DFT results

crystal	symmetry	theory	result
triclinic C<sub>18</sub>H<sub>15</sub>Cl<sub>3</sub>PSb	P-1	r2SCAN+rVV10	enthalpy of formation -0.1 eV/atom
Tl3NdY2Se6	C2/m	r2SCAN+rVV10	effective hole mass along the ab-plane normal 0.17 m_0; effective hole mass parallel to a 0.42 m_0; m<sub>h</sub>* along b 0.42 m_0
rhombohedral Sr<sub>2</sub>Pt<sub>2</sub>Zn<sub>15</sub>	R-3m	r²SCAN	density of states at the Fermi level with spin-orbit coupling 0.26 per eV per atom
Fr2HgCl2F2	I4/mmm	r2SCAN+rVV10 shifted to the HSE06 gap	absorption threshold for vertical transitions at α = 1 μm⁻¹ 4.73 eV; calculated absorption onset energy minus bandgap 1.08 eV; absorption threshold for vertical transitions at α = 10 μm⁻¹ 4.94 eV; α<sub>direct</sub> at λ = 589 nm 0.00 per μm; ideal PCE at 0.5 μm absorber thickness (direct transitions only) 0.0 %
cubic ordered Zr<sub>0.75</sub>Ti<sub>0.25</sub>N	Pm-3m	r²SCAN	absorption cross section per unit volume of a small sphere in water from 400 to 700 nm 58 μm²/μm³; absorption cross section per unit volume of a small sphere in water from 700 to 1350 nm 1.3 μm²/μm³
tsumoite (BiTe)	-	r2SCAN+rVV10	mean Bader basin volume V<sub>Bader</sub> of Bi 30.3 Å³; mean Bader basin volume V<sub>Bader</sub> of Te 39.5 Å³
tetragonal Zr<sub>8</sub>Sn	I4/mmm	r²SCAN	calculated band gap 0.0 eV
tetragonal Y<sub>2</sub>Cu<sub>3</sub>Ag	P4mm	r²SCAN	reflectivity (450 nm) 48 %; reflectivity (550 nm) 49 %; reflectivity (633 nm) 48 %; reflectivity (650 nm) 47 %
Mn2Au	I4/mmm	r²SCAN	nearest-neighbour Mn–Mn distance 2.73 angstrom; Mn–Au nearest-neighbor distance 2.75 angstrom
orthorhombic Ta<sub>6</sub>Mo<sub>5</sub>Ga	Immm	r²SCAN	(ρλ)_max (worst transport axis) 15.1 ×10⁻¹⁶ Ω m²
triclinic KAgAuBr<sub>6</sub>	P1	r2SCAN+rVV10	m(Ag) 0.29 μB
cubic Sr<sub>4</sub>BiTe<sub>3</sub>	Pm-3m	r2SCAN+rVV10	ε<sub>2</sub> at 3 eV excluding the intraband (Drude) term 2.7; ε<sub>2</sub> at 5 eV excluding the intraband (Drude) term 6.7
FeCo2Ni	P4/mmm	r²SCAN	ε<sub>2</sub> at 0.5 eV excluding the intraband (Drude) term 27; ε<sub>2</sub> at 0.75 eV excluding the intraband (Drude) term 24; ε<sub>2</sub> at 1 eV excluding the intraband (Drude) term 19; ε<sub>2</sub> at 1.25 eV excluding the intraband (Drude) term 21; ε<sub>2</sub> at 1.5 eV excluding the intraband (Drude) term 25; ε<sub>2</sub> at 2 eV excluding the intraband (Drude) term 24
hexagonal WMoTe<sub>3</sub>Se	P-6m2	r2SCAN+rVV10 shifted to the HSE06 gap	ordinary index n<sub>o</sub> at 589 nm (E ⊥ c) 4.96; refractive index along the c axis at 589 nm 3.85
monoclinic Pr<sub>2</sub>ScRhO<sub>6</sub>	P2<sub>1</sub>/c	r2SCAN shifted to the HSE06 gap	refractive index at 589 nm approximately along c* 2.22; refractive index at 589 nm in a direction 5° from the a axis 2.25; refractive index along the b axis at 589 nm 2.26
ZnInGaTe4	I-4	r2SCAN shifted to the HSE06 gap+SOC	calculated absorption onset energy minus bandgap 0.13 eV; absorption threshold for vertical transitions at α = 10 μm⁻¹ 2.37 eV; α<sub>direct</sub> at λ = 589 nm 3.7 per μm; ideal PCE at 0.5 μm absorber thickness (direct transitions only) 26.6 %